Calculated properties

clean TiN(100), reaction Ru(chd)(CO)3 → C9H7O3Ru* + H* (by C-H scission, on the surface's metal atoms; Ru(chd)(CO)3 = tricarbonyl(1,3-cyclohexadiene)ruthenium) at a full inhibitor layer of acetic acid (bound by AcOH → C2H3O2* + ½ H2; 5.6 per nm²), 10 Pa gas pressure, 1.78 nm² cell
functional: transition-state theory on r2SCAN+rVV10
remark: not checked against measurements; from a constrained structure, not a true saddle; its electronic state is in doubt; the final products' energy is unknown; with estimated vibrations
log10 of the net rate per site in s⁻¹ at 150 °C, for this reaction in the absence of competing ones: -42.2
log10 of the net rate per site in s⁻¹ at 250 °C, for this reaction in the absence of competing ones: -34.5
log10 of the net rate per site in s⁻¹ at 350 °C, for this reaction in the absence of competing ones: -29.2

heterogeneous reaction WF6(gas) + 3 H2(gas) → W(solid) + 6 HF(gas)
functional: r2SCAN+rVV10//rev-vdW-DF2
remark: this method missed its lab check, putting depositions too far uphill
ZPE-uncorrected reaction energy (electronic energies only): 2.93 eV
reaction Gibbs energy at 200 °C with all gaseous species at partial pressures of 1 bar: 1.72 eV
reaction Gibbs energy at 300 °C with all gaseous species at partial pressures of 1 bar: 1.39 eV
reaction Gibbs energy at 400 °C with all gaseous species at partial pressures of 1 bar: 1.07 eV

amorphous multicomponent oxide with In, Ga and Zn cations in a mole ratio of 3:1:1, Ga atom (bonded to 4 O and 1 H; to 4 O without the defect; 1.84 Å from the defect) at interstitial H (charge -1; as H on metal; nearest metals In at 1.8 Å, Ga at 1.8 Å, In at 3.1 Å, Ga at 3.1 Å and In at 3.4 Å)
functional: LAK on r2SCAN geometries
remark: such values missed their lab check; a learned potential made the glass; usually not the lowest form at this charge
⁷¹Ga quadrupole coupling constant (C_Q): -11.0 MHz

bare WC(0001), ending in W, reaction aniline → C6H6N* + H* (by C-H scission), in-plane cell area 0.88 nm²
functional: optB88-vdW//r2SCAN+rVV10
remark: r2SCAN+rVV10 missed its lab check on barriers
barrier height measured from the adsorbed state: 1.29 eV
ΔE_TS (vs. separated reactants): -1.63 eV

wurtzite aluminium nitride, substitutional P on the Al site (P_Al), charge -3, spin 1/2, about C1 symmetry, nucleus: Al with 4 N at 1.85 to 1.90 Å, 5.64 Å from the atom with the most spin
functional: DD-PBE0 on HSE06 geometries
remark: this charge is never the stable one
quadrupole coupling constant C_Q(²⁷Al): 3.27 MHz
local spin population from Voronoi analysis: 0.003 electrons

the reaction CH3C(C)CO* → CH3CC* + CO* on Ru(0001)
functional: rev-vdW-DF2
remark: not checked against measurements
surface reaction energy ΔE, each adsorbate in its own cell: -0.46 eV

aqueous cleavage of the Si-O bond of SiF-O at a corner of the cage Si4O6, whose other corners bear H (a cluster model of SiO2) by acid hydrolysis with H3O⁺, microsolvated by 3 extra waters, 1 mol/L etchant, associative route
functional: ωB97M-V/SMD//B3LYP-D4
remark: this method missed its lab check; probably too high, as the hydronium must stay beside the bond
relative Gibbs energy of intermediate 3 (adduct, 25 °C, separated reactants = 0): 50.7 kJ/mol
Gibbs free energy of the fourth transition state (Si-O bond cleavage) relative to the separated reactants at 25 °C: 54.3 kJ/mol
relative Gibbs energy of the post-reaction complex (25 °C, separated reactants as zero): -29.1 kJ/mol

the reaction CH2OH* → HCHO* + H* on Al/Rh-terminated RhAl(110)
functional: rev-vdW-DF2
remark: not checked against measurements
surface reaction energy ΔE, each adsorbate in its own cell: -0.38 eV